| formula | case | theory | remark | result |
|---|---|---|---|---|
| β-Si3N4 (0001) facet functionalized with NH2 at 6.0/nm² and NH at 6.0/nm² | N atom (in C7H14HfN3; bonded to 2 C and Hf; accepting an H bond from N) of the adsorbed product of the step N-Hf(C5H5)(NMe2)2* + N2H4 → N-Hf(C5H5)(NMe2)(NHNH2)* + HNMe2 (earlier: HfCp(NMe2)3 binds at N-H and loses NMe2 as HNMe2), coverage 0.67 per nm² | HSE06 ΔSCF on r2SCAN+rVV10 geometries | not checked against measurements; the product may have lower forms | ΔBE(N 1s) vs. N bonded to 2 C and 1 Hf in HfCp(NMe2)3(g) -1.32 eV |
| MoSF⁻ + F dissociation channel of isolated MoSF2⁻ | - | ωB97M-V//ωB97X-D3(BJ) | not checked against measurements; a ground state's spin is unsure | energy change on dissociation at 0 K 5.81 eV |